First-principles data

Li2Mg27Zn8Hf2O40 in P1 by r2SCAN => volume 9.6 Å³/atom
rhombohedral Gd$_7$ScSi$_6$O$_{24}$ in R3 by r2SCAN (remark: the magnetic order is undecided) => largest atomic moment 6.88 μB, magnetisation 0.17 T, lead of parallel spins over the best other order -1 meV per magnetic atom
cubic ZrNi$_4$Cu in F$\bar{4}$3m by r2SCAN => spin polarisation of the current, negative for the minority spin 0.00 %, lowest plasma frequency of any direction 3.81 eV, highest plasma frequency of any direction 3.81 eV, resistivity times mean free path 11.9 10⁻¹⁶ Ω m², resistivity times mean free path, along the best axis 11.9 10⁻¹⁶ Ω m², resistivity times mean free path, along the worst axis 11.9 10⁻¹⁶ Ω m²
rhombohedral HoAl$_3$ in R$\bar{3}$m, (0001) surface by r2SCAN => surface energy 1.39 J/m2
monoclinic Ti$_3$Al$_5$ in C2/m, (100) surface by r2SCAN => surface energy 1.62 J/m2
monoclinic GeTa$_2$O$_6$ in C2/c by PBEsol => shear modulus 71 GPa, Young's modulus 179 GPa
orthorhombic VCrB$_3$ in Cmcm by r2SCAN => density 5.48 g/cm³, energy above competing phases 61 meV/atom, cohesive energy 5.93 eV/atom, states at Fermi level 0.32 per eV per atom
monoclinic Sb$_8$Te in C2/m, (20$\bar{1}$) surface by r2SCAN+rVV10 => surface energy 0.30 J/m2
trigonal Ta$_5$Au$_4$C$_3$ in P$\bar{3}$m1, (0001) surface by r2SCAN (remark: on the second side of (0001), next to Au) => barrier to splitting adsorbed H2O in r2SCAN 1.37 eV, barrier to splitting gaseous H2O in r2SCAN 1.05 eV, energy of H2O's fragments side by side in r2SCAN 0.43 eV, transition-state energy for splitting H2O in r2SCAN 1.05 eV
Be7HgPo4Te4 in C2, interstitial H by r2SCAN, against HSE06's band edges => defect's donor level, below the conduction-band bottom 1.82 eV, defect's acceptor level, above the valence-band top 0.47 eV, defect's deepest level, from the nearer band edge 0.47 eV, formation energy of interstitial H⁺ at the valence-band top 1.41 eV
trigonal MgSn$_3$ in P3m1 by r2SCAN => energy of formation -0.01 eV/atom
V13O33 in Cm by r2SCAN+U => bulk modulus 24 GPa